Simulation summary

3C-SiC (F$\bar{4}$3m), point defect Li$_{\mathrm{C}}$, charge +1, 2 unpaired electrons, Li relaxed off the site, like an interstitial beside a vacancy, no free-carrier scattering by HSE06 (partly with r²SCAN force constants) + T-matrix and Boltzmann transport (remark: the same calculation in r2SCAN missed its lab check on dopants that give free carriers; the defect's scattering is probably a little low; leaves out scattering by the defect's spin or reorientation; may not be converged in the phonon mesh; from a small supercell, whose images affect the defect strongly; rough, as a distortion around the defect is nearly unstable) -> lattice heat conductivity for 1 × 10¹⁷ defects per cubic centimetre at room temperature 523 W m-1 K-1, κ$_{ph}$ (T = 300 K, n$_{def}$ = 1 × 10¹⁸ cm⁻³) 456 W m-1 K-1, κ$_{L}$ at room temperature with 1 × 10¹⁹ defects/cm³ 283 W m-1 K-1, 300 K lattice thermal conductivity at a defect density of 1E20 cm-3 89.7 W m-1 K-1